| crystal | symmetry | functional | remark | energy of formation [eV/atom] |
|---|---|---|---|---|
| Al2Co3Ir2Pt | Pmmm, orthorhombic | HSE | doubtful: it includes the strain energy of another functional's geometry | -0.59 |
| Mn3Se4Tl2 | Fmmm, orthorhombic | r²SCAN | not the ground state; doubtful: it includes the strain energy of another functional's geometry | -0.43 |
| BaCaCu4O6 | P21/m, monoclinic | r²SCAN | - | -1.48 |
| CrF6Hg | R-3, rhombohedral | GGA-PBEsol | - | -2.05 |